DFT results

[SevenNet-l3i5 (machine-learned potential)] MoHfN2 (P-3m1): elastic constant C44 = 91.20 GPa, Poisson's ratio (Hill average) = 0.372, longitudinal speed of sound in a polycrystal = 6.554 km/s, transverse speed of sound in a polycrystal = 2.957 km/s, elastic Debye temperature = 443.2 K
[EAM (force field)] Pd3Pt2Fe3 (P-4m2): elastic constant C44 = 91.64 GPa